With DFT-PBEsol, we obtain for Sc4InSiC2 (space group P-6m2) (on the lattice of Sc4InGeC2) an electronic density of states near the Fermi level (within about 0.2 eV) of 0.502 states/eV per atom. Calculations on Co4PtAl5 (space group P4/mmm) (+3.38% shear strain between [110] and [001]) with PBEsol+DMFT yield a largest long-lived d-shell local moment in the paramagnetic state of 0.146 Bohr magnetons, a highest instantaneous on-site magnetic moment of the d electrons of 1.319 Bohr magnetons and a ratio of the quasiparticle effective mass to the band mass of 1.328. With PBEsol+DMFT, we obtain for Zr2PtPdAl2 (space group P-6m2) a calculated energy band gap of 0.00 eV. Calculations on Be$_2$Si$_2$Bi$_3$Sb (space group C2, No. 5) with PET-OMAD-S (machine-learned potential) yield a ΔH$_f$ of 0.27 eV atom⁻¹. With DSH, we obtain for Sn3SeS5 (space group R3) (-2.25% uniaxial strain along [11-20], other dimensions held) a calculated minimum direct band gap of 2.463 eV. With vdW-DF3-opt2, we obtain for VRh$_2$Pt (space group Ama2, No. 40) an electronic density of states near the Fermi level (within about 0.2 eV) of 0.785 states/eV per atom. With PET-OMat-S (machine-learned potential), we obtain for Ba$_2$Ga$_4$Te$_3$Se$_5$ (space group Pm, No. 6) an atomic volume of 32.9 Å3/atom. With MACE-MPA-0 (machine-learned potential), we obtain for MgAgPtZn (space group F-43m) an atomic volume of 16.0 Å3/atom. Calculations on In$_4$As$_3$P (space group Cm, No. 8) with DFT-HSE06 yield an atomic volume of 27.8 Å3/atom. Calculations on Cs$_3$VO$_2$S$_2$ (space group Imm2, No. 44) with DFT-r2SCAN (remark: doubtful: it relaxed to a cell whose proportions differ from the given one's by over 8%; without LO-TO splitting) yield a top zone-centre optical mode of 883 cm^-1. With DFT-HSE06, we obtain for AgAuSn (space group I4mm, No. 107) a calculated energy band gap of 0.00 eV. With TM, we obtain for MgLaZn$_2$Cd (space group I$\bar{4}$m2, No. 119) an atomic volume of 21.7 Å3/atom.